Simulation summary

* GaN in the flat-layer P6_3/mmc-type hexagonal structure (planarity imposed), 8.33% of cation sites occupied by In, σ = 0, single SQS configuration, Ga<sub>44</sub>In<sub>4</sub>N<sub>48</sub>: r2SCAN+rVV10 effective coordination number of gallium 3.5, mean bond distance of Ga to its bonded neighbours 1.938 Å, effective coordination number of indium 4.3, mean bond distance of In to its bonded neighbours 2.141 Å, effective coordination number of nitrogen 3.4, mean bond distance of N to its bonded neighbours 1.947 Å
* In-doped zinc-blende Ga<sub>0.75</sub>Sc<sub>0.25</sub>N (16.7% of cations replaced), σ = 0, single SQS configuration, Ga<sub>28</sub>Sc<sub>12</sub>In<sub>8</sub>N<sub>48</sub>: r2SCAN+rVV10 effective coordination number of gallium 4.0, mean bond distance of Ga to its bonded neighbours 1.966 Å, effective coordination number of scandium 4.0, mean bond distance of Sc to its bonded neighbours 2.074 Å, effective coordination number of indium 4.0, mean bond distance of In to its bonded neighbours 2.137 Å
* GaN in the flat-layer P6_3/mmc-type hexagonal structure (planarity imposed), 8.33% of cation sites occupied by Gd, σ = 0, single SQS configuration, Ga<sub>44</sub>Gd<sub>4</sub>N<sub>48</sub>: r2SCAN+rVV10 effective coordination number of gallium 3.6, mean bond distance of Ga to its bonded neighbours 1.953 Å, effective coordination number of gadolinium 4.6, mean bond distance of Gd to its bonded neighbours 2.253 Å, effective coordination number of nitrogen 3.5, mean bond distance of N to its bonded neighbours 1.960 Å
* Sc-substituted GaN in the rocksalt structure (Sc cation-site fraction 33.3%), σ = 0, single SQS configuration, Ga<sub>32</sub>Sc<sub>16</sub>N<sub>48</sub>: r2SCAN+rVV10 effective coordination number of gallium 5.9, mean bond distance of Ga to its bonded neighbours 2.133 Å, effective coordination number of scandium 5.9, mean bond distance of Sc to its bonded neighbours 2.194 Å, effective coordination number of nitrogen 5.9, mean bond distance of N to its bonded neighbours 2.152 Å
* rock salt GaN with Sc on 16.7% of the cation sites, stress-free, one quasi-random Ga40Sc8N48 cell: r2SCAN+rVV10 effective coordination number of gallium 5.9, mean bond distance of Ga to its bonded neighbours 2.117 Å, effective coordination number of scandium 6.0, mean bond distance of Sc to its bonded neighbours 2.187 Å, effective coordination number of nitrogen 5.9, mean bond distance of N to its bonded neighbours 2.127 Å
* Sc-doped zinc-blende GaN (4.17% of cations replaced), σ = 0, single SQS configuration, Ga<sub>46</sub>Sc<sub>2</sub>N<sub>48</sub>: r2SCAN+rVV10 effective coordination number of gallium 4.0, mean bond distance of Ga to its bonded neighbours 1.946 Å, effective coordination number of scandium 4.0, mean bond distance of Sc to its bonded neighbours 2.057 Å, effective coordination number of nitrogen 4.0, mean bond distance of N to its bonded neighbours 1.950 Å
* polar orthorhombic (Pca21) ZrO2 with Ga on 3.12% of the cation sites and Nb on 3.12% of the cation sites, stress-free, one quasi-random Zr30GaNbO64 cell: r2SCAN+rVV10 effective coordination number of gallium 5.4, mean bond distance of Ga to its bonded neighbours 2.017 Å, effective coordination number of zirconium 6.7, mean bond distance of Zr to its bonded neighbours 2.143 Å, effective coordination number of niobium 6.4, mean bond distance of Nb to its bonded neighbours 2.039 Å
* antipolar orthorhombic (Pbca) Hf0.5Zr0.5O2 with Ga on 6.25% of the cation sites and compensating vacancies on 1.56% of the O sites, clamped to the polar phase's (001) plane at 0% biaxial strain, in its own lowest orientation, one quasi-random Hf15Zr15Ga2O63 cell: r2SCAN+rVV10 effective coordination number of gallium 5.1, mean bond distance of Ga to its bonded neighbours 1.986 Å, effective coordination number of hafnium 6.8, mean bond distance of Hf to its bonded neighbours 2.132 Å, effective coordination number of zirconium 6.7, mean bond distance of Zr to its bonded neighbours 2.140 Å
* wurtzite GaN in which Be replaces 12.5% of the cations and 4.17% of the N sites are left vacant for charge compensation, σ = 0, single SQS configuration, Ga<sub>42</sub>Be<sub>6</sub>N<sub>46</sub>: r2SCAN+rVV10 effective coordination number of gallium 3.9, mean bond distance of Ga to its bonded neighbours 1.937 Å, effective coordination number of beryllium 3.2, mean bond distance of Be to its bonded neighbours 1.707 Å, effective coordination number of nitrogen 3.8, mean bond distance of N to its bonded neighbours 1.898 Å
* aluminum- and gallium-doped Pca2_1 Hf<sub>0.5</sub>Zr<sub>0.5</sub>O<sub>2</sub> with the two dopants on 6.25% and 6.25% of the cation sites respectively and 3.12% of the O sites vacant for charge compensation, σ = 0, single SQS configuration, Hf<sub>14</sub>Zr<sub>14</sub>Al<sub>2</sub>Ga<sub>2</sub>O<sub>62</sub>: r2SCAN+rVV10 (remark: the polar phase is strongly distorted) effective coordination number of gallium 5.3, mean bond distance of Ga to its bonded neighbours 1.965 Å, effective coordination number of oxygen 3.2, mean bond distance of O to its bonded neighbours 2.092 Å
* Yb-substituted GaN in the rocksalt structure (Yb cation-site fraction 4.17%), σ = 0, single SQS configuration, Ga<sub>46</sub>Yb<sub>2</sub>N<sub>48</sub>: r2SCAN+rVV10 effective coordination number of gallium 5.9, mean bond distance of Ga to its bonded neighbours 2.111 Å, effective coordination number of ytterbium 6.0, mean bond distance of Yb to its bonded neighbours 2.251 Å, effective coordination number of nitrogen 5.9, mean bond distance of N to its bonded neighbours 2.115 Å
* gallium- and scandium-doped Pca2_1 Hf<sub>0.5</sub>Zr<sub>0.5</sub>O<sub>2</sub> with the two dopants on 3.12% and 3.12% of the cation sites respectively and 1.56% of the O sites vacant for charge compensation, σ = 0, single SQS configuration, Hf<sub>15</sub>Zr<sub>15</sub>GaScO<sub>63</sub>: r2SCAN+rVV10 effective coordination number of gallium 4.4, mean bond distance of Ga to its bonded neighbours 1.935 Å, effective coordination number of hafnium 6.7, mean bond distance of Hf to its bonded neighbours 2.132 Å, effective coordination number of zirconium 6.6, mean bond distance of Zr to its bonded neighbours 2.138 Å
* wurtzite GaN with 8.33% B on the cation sublattice, (0001) epitaxial film, +2% biaxial strain, alloy modeled by one Ga<sub>44</sub>B<sub>4</sub>N<sub>48</sub> SQS: r2SCAN+rVV10 effective coordination number of gallium 4.0, mean bond distance of Ga to its bonded neighbours 1.958 Å, effective coordination number of boron 3.9, mean bond distance of B to its bonded neighbours 1.667 Å, effective coordination number of nitrogen 3.7, mean bond distance of N to its bonded neighbours 1.908 Å
* calcium and germanium co-doped zinc blende GaN, 8.33 at.% Ca and 8.33 at.% Ge on the cation sublattice, σ = 0, single SQS configuration, Ga<sub>40</sub>Ca<sub>4</sub>Ge<sub>4</sub>N<sub>48</sub>: r2SCAN+rVV10 effective coordination number of gallium 4.0, mean bond distance of Ga to its bonded neighbours 1.949 Å, effective coordination number of germanium 3.9, mean bond distance of Ge to its bonded neighbours 1.884 Å, effective coordination number of calcium 4.0, mean bond distance of Ca to its bonded neighbours 2.237 Å
* gadolinium- and gallium-doped Pca2_1 Hf<sub>0.5</sub>Zr<sub>0.5</sub>O<sub>2</sub> with the two dopants on 3.12% and 3.12% of the cation sites respectively and 1.56% of the O sites vacant for charge compensation, σ = 0, single SQS configuration, Hf<sub>15</sub>Zr<sub>15</sub>GdGaO<sub>63</sub>: r2SCAN+rVV10 effective coordination number of gallium 4.4, mean bond distance of Ga to its bonded neighbours 1.940 Å, effective coordination number of oxygen 3.4, mean bond distance of O to its bonded neighbours 2.132 Å
* wz-GaN:Sr,Ti with 4.17% Sr and 4.17% Ti as percentages of all cation sites, σ = 0, single SQS configuration, Ga<sub>44</sub>Sr<sub>2</sub>Ti<sub>2</sub>N<sub>48</sub>: r2SCAN+rVV10 effective coordination number of gallium 4.0, mean bond distance of Ga to its bonded neighbours 1.950 Å, effective coordination number of strontium 4.0, mean bond distance of Sr to its bonded neighbours 2.358 Å, effective coordination number of titanium 3.9, mean bond distance of Ti to its bonded neighbours 1.927 Å
* Er-doped zinc-blende GaN (25% of cations replaced), σ = 0, single SQS configuration, Ga<sub>36</sub>Er<sub>12</sub>N<sub>48</sub>: r2SCAN+rVV10 effective coordination number of gallium 4.0, mean bond distance of Ga to its bonded neighbours 1.967 Å, effective coordination number of erbium 4.0, mean bond distance of Er to its bonded neighbours 2.195 Å, effective coordination number of nitrogen 3.7, mean bond distance of N to its bonded neighbours 1.998 Å
* wurtzite GaN with 8.33% Sc on the cation sublattice, (0001) epitaxial film, +3% biaxial strain, alloy modeled by one Ga<sub>44</sub>Sc<sub>4</sub>N<sub>48</sub> SQS: r2SCAN+rVV10 effective coordination number of gallium 4.0, mean bond distance of Ga to its bonded neighbours 1.976 Å, effective coordination number of scandium 4.0, mean bond distance of Sc to its bonded neighbours 2.096 Å, effective coordination number of nitrogen 4.0, mean bond distance of N to its bonded neighbours 1.983 Å